We ran r2SCAN ΔSCF on r2SCAN+rVV10 geometries on a W atom (in Cl2W; bonded to 2 Cl, and to 4 Mo of the surface) of reacted WCl6 (split into Cl2W (on Mo) and 4 × Cl (on Mo)) on bare Mo(110) slab (coverage 0.89 per nm²) (remark: its lab check passed, but had no case like this; its calibration, in a metal, may not carry over; other products may be lower; less sure for a transition metal in a compound) and found that its W 4f7/2 core-level binding energy (CLBE, Fermi-level reference, aligned to one measured peak) is 31.15 eV. We ran PBEsol ΔSCF on r2SCAN+rVV10 geometries on a W atom (bonded to 4 N, and to Ni of the surface) of intact adsorbed W(NtBu)2(NMe2)2 on bare NiSi(010), in the setting Pnma, whose b is the shortest axis (coverage 0.44 per nm²) (remark: its lab check passed, but had no case like this; the thin slab distorts; the surface is metastable, as it has a lower form; partly dissociated, with a bond stretched by over 18%; its calibration, in a metal, may not carry over; less sure for a transition metal in a compound) and found that its W 4f7/2 core-level binding energy (CLBE, Fermi-level reference, aligned to one measured peak) is 32.39 eV. When a surface W atom (bonded to 10 W, and to C of the adsorbate; level with the adsorbate-free surface's top heavy atom; one of 2 alike) beside intact adsorbed benzaldehyde on bare W(110) slab (coverage 0.88 per nm²) is calculated with PBEsol ΔSCF on r2SCAN+rVV10 geometries (remark: its lab check passed, but had no case like this), the W 4f7/2 core-level binding energy (CLBE, Fermi-level reference, aligned to one measured peak) is 31.22 eV and the tungsten 4f7/2 core-electron binding energy shift (ΔCEBE) from the same level in the substrate is -0.17 eV. When a W atom (in Cl3HSW; bonded to 3 Cl and S, and to O of the surface) of the adsorbed product of the step O-WCl4* + H2S → O-WCl3(SH)* + HCl (earlier: WCl5 binds at O-H and loses Cl as HCl) on hydroxylated α-cristobalite SiO₂(101) (single silanols, 4.9 OH/nm²) (coverage 0.61 per nm²) is calculated with PBEsol ΔSCF on r2SCAN+rVV10 geometries (remark: its lab check passed, but had no case like this; its calibration, in a metal, may not carry over; the product may have lower forms; about the mean of a spin-split line; less sure for a transition metal in a compound), the W 4f7/2 core-level binding energy (CLBE, from the surface's pre-adsorption vacuum level, aligned to one measured peak) is 40.69 eV.